DFT results

r2SCAN+rVV10 predicts that Ga substituting for Al (site 5 of 5) in Al5P4Sb (space group Cm) (1 in 25) has an energy of substitution of 0.24 eV.
r2SCAN+SOC gives substitutional W on the Hf site (W_Hf) in hafnium zirconium nitride Hf6Zr2N (space group Fm-3m, #225) (sublattice concentration 1/24) (remark: doubtful: it includes the strain energy of another functional's geometry) an energy of substitution of 1.37 eV.
r2SCAN predicts that substitutional Pb on the Mo site (Pb_Mo) in Cr3Si-type Mo3Al (sublattice concentration 1/24) has an energy of substitution of 3.82 eV.
LDA gives substitutional As on the O site (As_O) (4-fold site) in α-zinc orthovanadate (sublattice concentration 1/16) (remark: doubtful: it includes the strain energy of another functional's geometry) an energy of substitution of 6.17 eV.